Calculated properties

DFT-r2SCAN run on NaCuSe (P4/nmm) finished: one-dimensional rms displacement of Na atoms at 298 K = 0.137 angstrom, one-dimensional rms displacement of Cu atoms at 298 K = 0.189 angstrom, one-dimensional rms displacement of Se atoms at 298 K = 0.119 angstrom
DFT-r2SCAN run on jeppeite (K₂Ti₆O₁₃), at a temperature of 600 K finished: lattice thermal conductivity along the a axis within a single 100 nm grain = 1.6 W m⁻¹ K⁻¹, κ_L along b in a single 100 nm grain = 3.0 W m⁻¹ K⁻¹, intragranular κ_lat along the c axis (grain size 100 nm) = 2.4 W m⁻¹ K⁻¹
HSE06 with spin–orbit coupling run on Bi₂OS₂ (Cmc2₁), conduction electrons finished: thermoelectric power at 600 K and a carrier density of 1e+18 cm⁻³ = -463 uV/K, thermoelectric power at 600 K and a carrier density of 1e+19 cm⁻³ = -270 uV/K, thermoelectric power at 600 K and a carrier density of 1e+20 cm⁻³ = -114 uV/K, thermoelectric power at 600 K and a carrier density of 1e+21 cm⁻³ = -74 uV/K
DFT-r2SCAN run on LiAlAs₂O₇ (C2) finished: formation energy = -1.98 eV atom⁻¹
DFT-HSE06 run on Ba₂CaWN₄ (Fddd) finished: high-frequency relative permittivity = 5.30, refraction index = 2.30, birefringence magnitude = 0.066, normal-incidence reflectivity from ε_∞ = 0.156, electronic polarizability α_e = 20.5 Å³ per formula unit
r2SCAN with spin–orbit coupling run on pyrite-type PdSb₂ (remark: The undoped crystal's own electrons and holes change the coefficient by 10 μV/K or more up to 10²¹ per cm³ at 300 K, up to 10²¹ at 600 K and up to 10²¹ at 900 K, and the second set's often at heavier doping and lower temperature too. Those values hang on the overlap, and on giving electrons and holes the same relaxation time. HSE06 gives these bands no gap) finished: undoped thermopower S at room temperature with relaxation time inversely proportional to the DOS = 6 uV/K, undoped thermopower S at 600 K with relaxation time inversely proportional to the DOS = 11 uV/K, undoped thermopower S at 900 K with relaxation time inversely proportional to the DOS = 11 uV/K
r2SCAN with spin–orbit coupling run on GaSi₃C₃N (Pm), hole carriers finished: max. power factor/τ (Seebeck magnitude ≥ 100 μV/K, T = 300 K) = 5.7 ×10¹⁰ W/(m K² s)
HSE06 with spin–orbit coupling run on ZnGaAlTe4 (I-4) finished: Seebeck coefficient α at 900 K without doping = -60 uV/K
r2SCAN and r2SCAN+rVV10 run on BiGaTe (Pm) finished: max. EO coefficient r_ij = 3.13 pm/V, largest product of the cubed refractive index and the Pockels coefficient = 87.2 pm/V, largest n³r divided by the dielectric constant along the field = 8.73 pm/V
r2SCAN+U run on NaLaCoWO₆ (P2₁) finished: one-dimensional rms displacement of Na atoms at 298 K = 0.132 angstrom, one-dimensional rms displacement of La atoms at 298 K = 0.074 angstrom, one-dimensional rms displacement of Co atoms at 298 K = 0.070 angstrom, one-dimensional rms displacement of W atoms at 298 K = 0.060 angstrom, one-dimensional rms displacement of O atoms at 298 K = 0.090 angstrom
r2SCAN with spin–orbit coupling run on La(SeO3)F (P21/m), holes finished: thermoelectric power at 600 K and a carrier density of 1e+18 cm⁻³ = 729 uV/K, thermoelectric power at 600 K and a carrier density of 1e+19 cm⁻³ = 530 uV/K, thermoelectric power at 600 K and a carrier density of 1e+20 cm⁻³ = 334 uV/K, thermoelectric power at 600 K and a carrier density of 1e+21 cm⁻³ = 149 uV/K
DFT-r2SCAN run on MgRh₂RuO₆ (R3) finished: phonon free energy at 50 K = 73 meV atom⁻¹, phonon free energy at 100 K = 72 meV atom⁻¹, phonon free energy at 200 K = 65 meV atom⁻¹, phonon free energy at 298 K = 52 meV atom⁻¹, phonon free energy at 600 K = -22 meV atom⁻¹, phonon free energy at 1000 K = -176 meV atom⁻¹
r2SCAN with spin–orbit coupling run on InAsS₃ (Cmc2₁), hole carriers (remark: The undoped crystal's own electrons and holes change the coefficient by 10 μV/K or more up to 10¹⁸ per cm³ at 900 K, and the second set's often at heavier doping and lower temperature too. Those values hang on the gap, and on giving electrons and holes the same relaxation time. r2SCAN usually makes a gap too narrow. HSE06 gives these bands a gap of 1.48 eV) finished: thermoelectric power at room temperature and a carrier density of 1e+18 cm⁻³ = 580 uV/K, thermoelectric power at room temperature and a carrier density of 1e+19 cm⁻³ = 383 uV/K, thermoelectric power at room temperature and a carrier density of 1e+20 cm⁻³ = 196 uV/K, thermoelectric power at room temperature and a carrier density of 1e+21 cm⁻³ = 68 uV/K
DFT-r2SCAN run on Ce₃BeCrS₇ (P6₃), at a temperature of 600 K finished: median mean free path of heat carriers = 22 nm, median v_g of heat-carrying phonons = 2.4 km/s, median phonon scattering time for heat-carrying modes = 8.5 ps
DFT-r2SCAN run on As₂Se₃ (C2/m), As 3d core level, reference: arsenic, in space group 166 finished: core-level binding energy referenced to the VBM = 41.73 eV, ΔBE = 0.03 eV, ΔBE (initial-state contribution) = -0.12 eV, core-level shift due to final-state effects = 0.16 eV
r2SCAN+rVV10 run on InTeI (P2₁/c), at a temperature of 300 K finished: third- to second-order force ratio F_3/F_2 in percent at classical thermal displacements = 20, % of heat-carrying phonon scattering from 4ph processes = 19, off-diagonal contribution to lattice thermal conductivity in percent = 10